First-principles data

| Compound | Space group | System | Method | Remark | Result |
|---|---|---|---|---|---|
| monoclinic Ti<sub>2</sub>TaAl<sub>3</sub> | P2/m | - | PBEsol | - | DOS near E<sub>F</sub> (about ±0.4 eV) 0.706 states/eV per atom |
| orthorhombic CoMnB | Fmmm | - | r²SCAN+rVV10 | - | DOS near E<sub>F</sub> (about ±0.4 eV) 0.681 states/eV per atom; electron spin polarization in an energy window around E<sub>F</sub> -22.93 %; largest local spin magnetic moment μ<sub>spin</sub> 1.810 μB |
| monoclinic Zr<sub>2</sub>GaC | C2/m | - | HSE03 | - | DOS near E<sub>F</sub> (about ±0.4 eV) 0.298 states/eV per atom |
| monoclinic V<sub>8</sub>NiPd<sub>3</sub> | C2/m | - | PBEsol | - | DOS near E<sub>F</sub> (about ±0.4 eV) 1.030 states/eV per atom; polycrystalline shear modulus in the Voigt-Reuss-Hill approximation 62.02 GPa; Hill-averaged Young's modulus 169.6 GPa; maximum phonon frequency at Γ (simulation cell) 308.6 cm^-1; excess enthalpy over a mechanical mixture of Fmmm V<sub>2</sub>Pd and Fmmm V<sub>2</sub>Ni 6.305 meV/atom; Poisson's ratio (Hill) 0.367 |
| tetragonal CrNi<sub>4</sub> | I4/m | - | TM | - | DOS near E<sub>F</sub> (about ±0.4 eV) 1.356 states/eV per atom |
| tetragonal SrInN | P4/nmm | - | SG4 | - | DOS near E<sub>F</sub> (about ±0.4 eV) 0.167 states/eV per atom |
| rhombohedral Mg<sub>3</sub>Pb<sub>4</sub>S<sub>7</sub> | R-3m | - | r²SCAN+SOC | - | DOS near E<sub>F</sub> (about ±0.4 eV) 0.043 states/eV per atom |
| rhombohedral Al<sub>7</sub>P<sub>2</sub>As<sub>3</sub>Bi<sub>2</sub> | R3m | - | PBEsol | - | DOS near E<sub>F</sub> (about ±0.4 eV) 0.090 states/eV per atom |
| tetragonal RuGe<sub>2</sub> | I4/mcm | - | GAM | - | DOS near E<sub>F</sub> (about ±0.4 eV) 0.579 states/eV per atom |
| tetragonal MgZn<sub>3</sub>Zr<sub>4</sub>Bi<sub>4</sub> | I4mm | - | HSE06 | - | DOS near E<sub>F</sub> (about ±0.4 eV) 0.379 states/eV per atom; excess enthalpy over a mechanical mixture of P4/nmm MgZrBi and P4/nmm ZnZrBi 8.187 meV/atom |
| tetragonal La<sub>3</sub>AuGa<sub>2</sub> | P4/mmm | - | r²SCAN+SOC | - | DOS near E<sub>F</sub> (about ±0.4 eV) 0.757 states/eV per atom |
| monoclinic Ta<sub>4</sub>GeP<sub>3</sub> | C2 | - | LDA | - | DOS near E<sub>F</sub> (about ±0.4 eV) 0.492 states/eV per atom |
| SiPt | Pm-3m | - | PBEsol | - | DOS near E<sub>F</sub> (about ±0.4 eV) 0.367 states/eV per atom |
| Ruddlesden-Popper Sr3Fe2O6 | I4/mmm | - | WC | not the ground state | DOS near E<sub>F</sub> (about ±0.4 eV) 0.372 states/eV per atom; electron spin polarization in an energy window around E<sub>F</sub> -70.07 %; largest local spin magnetic moment μ<sub>spin</sub> 3.538 μB |
| CuS | F-43m | - | PBEsol | - | DOS near E<sub>F</sub> (about ±0.4 eV) 0.739 states/eV per atom; maximum phonon frequency at Γ (simulation cell) 315.3 cm^-1 |
| hexagonal NbW<sub>4</sub>TiC<sub>6</sub> | P-6m2 | - | PBEsol+SOC | - | DOS near E<sub>F</sub> (about ±0.4 eV) 0.434 states/eV per atom; largest local spin magnetic moment μ<sub>spin</sub> 0.348 μB; maximum absolute local orbital moment 0.019 μB |
| cubic Be<sub>3</sub>RuTi<sub>4</sub> | Im-3m | - | WC | - | DOS near E<sub>F</sub> (about ±0.4 eV) 0.512 states/eV per atom |
| monoclinic La<sub>6</sub>As<sub>2</sub>SbBi<sub>3</sub> | C2/m | 6 GPa | optB88-vdW | - | DOS near E<sub>F</sub> (about ±0.4 eV) 0.221 states/eV per atom |
| Nb2TiSnS8 | P-1 | - | optB86b-vdW | - | DOS near E<sub>F</sub> (about ±0.4 eV) 0.433 states/eV per atom |
| monoclinic NbPtPd<sub>4</sub> | P2/m | - | r²SCAN-L | - | DOS near E<sub>F</sub> (about ±0.4 eV) 0.708 states/eV per atom |
| monoclinic Nb<sub>2</sub>VAl<sub>3</sub> | C2/m | - | SCAN+rVV10 | - | DOS near E<sub>F</sub> (about ±0.4 eV) 0.543 states/eV per atom |
| tetragonal CrIr | P4/mmm | - | HSE06 | - | DOS near E<sub>F</sub> (about ±0.4 eV) 0.552 states/eV per atom; maximum phonon frequency at Γ (simulation cell) 243.0 cm^-1 |
| trigonal HgBiSb | P3m1 | - | HSEsol | - | DOS near E<sub>F</sub> (about ±0.4 eV) 0.298 states/eV per atom; maximum phonon frequency at Γ (simulation cell) 135.3 cm^-1; excess enthalpy over a mechanical mixture of P-3m1 HgSb<sub>2</sub> and P-3m1 HgBi<sub>2</sub> 1.273 meV/atom |
| monoclinic Zr<sub>2</sub>Te<sub>4</sub>SeS | Pm | - | SCAN+rVV10 | doubtful: the cells may differ in a second way, such as a distortion that only some of them made, so their differences needn't come from the stated change | DOS near E<sub>F</sub> (about ±0.4 eV) 0.194 states/eV per atom |